With RPBE, we obtain for a Si dangling bond (backed by two Si and one O) near the interface of SiO2 on Si(001) (1.2 Å into the Si from interface 1, total charge 0, reaction: Si• + H2O → Si-OH + H) (remark: one path at one site in one model; the released atom ends up bonded, not free; an end point may not be fully relaxed; more than one step, with one saddle converged; not checked against measurements) an energy of the transition state relative to the neutral dangling bond alone and H2O in the gas of 0.77 eV. With DFT-r2SCAN, we obtain for a threefold-coordinated Si atom with one dangling bond and three O neighbours, near the interface between SiO$_2$ and Si$_{0.5}$Ge$_{0.5}$(001) strained to the Si lattice (3.6 Å into the amorphous SiO2 from interface 2, total charge 0, reaction: Si• + H2O → Si-OH + H) (remark: one path at one site in one model; an end point may not be fully relaxed; not checked against measurements) an energy of the transition state relative to the neutral dangling bond alone and H2O in the gas of 0.12 eV and an energy of the final state relative to the neutral dangling bond alone and H2O in the gas of -0.66 eV. Calculations on an As_2O≡Ga• centre near the interface of Al$_2$O$_3$ on Ga-terminated GaAs(001) (0.5 Å into the GaAs from interface 2, the lower cation-terminated (001) face of GaAs against Al2O3, total charge 0, reaction: Ga• + H2O → Ga-OH + H) with DFT-HSE06 (remark: one path at one site in one model; the released atom ends up bonded, not free; not checked against measurements) yield an energy of the transition state relative to the neutral dangling bond alone and H2O in the gas of 0.75 eV. Calculations on dangling bond on a silicon atom with two nitrogen and one oxygen nearest neighbors, in the vicinity of the Si$_4$O$_5$N$_2$/Si(001) interface (1.9 Å into the amorphous Si4O5N2 from interface 1, total charge 0, reaction: Si• + H2O → Si-OH + H) with DFT-HSE06 (remark: one path at one site in one model; an end point may not be fully relaxed; more than one step, with one saddle converged; not checked against measurements) yield an energy of the transition state relative to the neutral dangling bond alone and H2O in the gas of 0.44 eV. With r2SCAN+rVV10, we obtain for a Si dangling bond (backed by three Si, a centre of the Pb family) near the interface of interface between Si$_2$N$_2$O and Si(001) (0.8 Å into the Si from interface 1, total charge 0, reaction: Si• + H2O → Si-OH + H) (remark: one path at one site in one model; the bonds that change differ from those named; the released atom ends up bonded, not free; not checked against measurements) an energy of the transition state relative to the neutral dangling bond alone and H2O in the gas of 0.71 eV. Calculations on a carbon dangling bond with three silicon back bonds near the interface between SiO$_2$ and the polar surfaces of 4H-SiC (0.8 Å into the 4H-SiC from interface 2, the C face, (000-1), of 4H-SiC against SiO2, total charge 0, reaction: C• + H2O → C-OH + H) with DFT-HSE06 (remark: one path at one site in one model; the released atom ends up bonded, not free; an end point may not be fully relaxed; not checked against measurements) yield an energy of the transition state relative to the neutral dangling bond alone and H2O in the gas of 2.88 eV and an energy of the final state relative to the neutral dangling bond alone and H2O in the gas of 2.01 eV. Calculations on Si_2O≡Si dangling bond near the Si(001)/Al$_2$O$_3$ interface (0.6 Å into the Si from interface 2, the lower (001) face of Si against Al2O3, total charge 0, reaction: Si• + H2O → Si-OH + H) with HISS (remark: one path at one site in one model; a route with other bond changes is lower; the released atom ends up bonded, not free; an end point may not be fully relaxed; not checked against measurements) yield an energy of the transition state relative to the neutral dangling bond alone and H2O in the gas of 0.86 eV. With DFT-HSE06, we obtain for a Ge dangling bond backed by two O and one Ge near the GeO$_2$/Ge(001) interface (model 2) (1.1 Å into the amorphous GeO2 from interface 1, total charge 0, reaction: Ge• + H2O → Ge-OH + H) (remark: one path at one site in one model; the released atom ends up bonded, not free; an end point may not be fully relaxed; may include a change elsewhere in the stack; more than one step, with one saddle converged; not checked against measurements) an energy of the transition state relative to the neutral dangling bond alone and H2O in the gas of 1.57 eV.